wurtzite CoO(0001) with 5.7 bridging OH per nm² (a model of cobalt's native oxide), bis(cyclopentadienyl)ruthenium adsorbed, 1.40 nm² cell by HSE06-D3(BJ)//r2SCAN+rVV10 (remark: not checked against measurements) → adsorption energy for molecular (undissociated) adsorption, negative if favorable -0.77 eV
monoclinic (P21/c) Hf0.5Zr0.5O2 with Gd on 12.5% of the cation sites, Ti on 6.25% of the cation sites and compensating vacancies on 3.12% of the O sites, stress-free, one quasi-random Hf13Zr13Gd4Ti2O62 cell by r2SCAN+rVV10 → average Bader charge of Gd 2.20 e, average Bader charge of Hf 2.71 e, average Bader charge of Zr 2.68 e, average Bader charge of Ti 2.32 e, average Bader charge of O -1.35 e
bare anatase-phase TiO2 (101) substrate, surface Ti atom (bonded to 5 O, and to Cl of the adsorbate; 0.6 Å below the adsorbate-free surface's top heavy atom) beside the adsorbed product of the step MoO2Cl2 → MoO2Cl* + Cl*, coverage 0.86 per nm² by PBEsol ΔSCF on r2SCAN+rVV10 geometries (remark: its lab check passed, but had no case like this; its calibration, in a metal, may not carry over; the product may have lower forms; less sure for a transition metal in a compound) → Ti 2p3/2 BE (vs. E_vac of the adsorbate-free surface, one-point calibration to experiment) 463.06 eV
interstitial O at the (211) twin boundary in C11b WSi2, most stable site, one solute atom per 0.85 nm² by r2SCAN meta-GGA → minimum O-Si distance from the solute 1.65 Å, minimum O-W distance from the solute 2.03 Å, Bader charge of solute O -1.71 e, Voronoi cell volume of the O solute 10.7 Å^3
a-SiO2 with an OH site density of 4.1 sites/nm², reaction [C2H3O2]* + HfCp2Me2 → Me* + [C2H3O2]Hf(C5H5)2Me (HfCp2Me2 = bis(cyclopentadienyl)dimethylhafnium) at a full inhibitor layer of acetic acid (bound by AcOH + OH* → C2H3O2* + H2O; 3.4 per nm²), less one molecule per cell,, 1.45 nm² cell by optB88-vdW//r2SCAN+rVV10 (remark: not checked against measurements; from a constrained structure, not a true saddle; one patch of a glass that a learned potential made; the slab has a lower form; the true top may be higher) → ETS relative to the separated reactants 0.82 eV, activation barrier from the adsorbed state 1.84 eV
bare cubic TaN(100), distorted, MoF6 adsorbed, 1.54 nm² cell, gas at 10 Pa by transition-state theory on rev-vdW-DF2//r2SCAN+rVV10 (remark: not checked against measurements; a structure isn't fully relaxed; its electronic state is in doubt; the ideal slab's distortion is peculiar to this cell) → log10(θ) at adsorption-desorption equilibrium for the intact molecule, 250 °C, reactions ignored 0.0
polar o-phase of HfO2 (Pca2_1) with Sn substituting 6.25% of the cations and 1.56% of the O sites left vacant without charge compensation, stress-free, one quasi-random Hf30Sn2O63 cell, uniform polarization reversal with oxygen crossing the cation planes, through Pbcm by HSE06 on r2SCAN+rVV10 geometries → calculated band gap (at the transition state) 3.90 eV
reaction Pt(CH3)2(CO)2(g) + 1/3 Si3H8(g) → PtSi(s) + 2 CO(g) + 4/3 H2(g) + 2 CH3(g) by ωB97M-V with measured sublimation enthalpies and rev-vdW-DF2's formation energy of the solid (remark: this method missed its lab check) → reaction enthalpy at 298 K 1.25 eV
Cu (copper) [Fm-3m, no. 225], freestanding [110]-oriented nanowire, 1.57 nm in diameter,, 43 atoms per repeat, 300 K, current along the wire by RPBE on rescaled r2SCAN geometries (remark: not checked against measurements) → ballistic Landauer conductance at μ − EF = -0.2 eV 27.1 G₀, ballistic Landauer conductance at μ − EF = -0.1 eV 27.7 G₀, ballistic Landauer conductance at μ − EF = +0.1 eV 28.9 G₀, ballistic Landauer conductance at μ − EF = +0.2 eV 29.4 G₀
Cu/Ru(0001) (single adatom, 1.5% biaxial tensile strain) by transition-state theory on RPBE with r2SCAN+rVV10's prefactor (remark: not checked against measurements; only a scale, as the barrier is under 3 kT) → k_hop per path along the easiest direction (T = 250 °C) 2e+11 s⁻¹, k_hop per path along the easiest direction (T = 400 °C) 3.4e+11 s⁻¹
bare NiSi(010), in the setting Pnma, whose b is the shortest axis, surface Si atom (bonded to 4 Ni and Si, and to F of the adsorbate; 0.2 Å above the adsorbate-free surface's top heavy atom) beside reacted SiF2 (split into FSi (on Ni and Si) and F (on Si)), coverage 0.89 per nm² by r2SCAN+rVV10 (remark: the thin slab distorts; the surface is metastable, as it has a lower form; other products may be lower) → min. Si-Ni bond distance 2.23 Å, distance from Si to its farthest bonded Ni neighbor 2.47 Å, bond length d(Si-Si) 2.52 Å, r(Si_surf–F_ads) 1.61 Å
H interstitial near the Si3N4–Si(001) interface, 1.3 Å into the amorphous Si3N4 from interface 2, bonded to 1 N at charge +1, bonded to 1 Si at charge -1 by HSE06 hybrid DFT (remark: one site in one model; one charge is only metastable; its depth differs with its charge; this method missed its lab check; includes rebonding) → mass-weighted atomic displacement on charge capture or emission, ΔQ (+1/-1) 11.4 amu^½ Å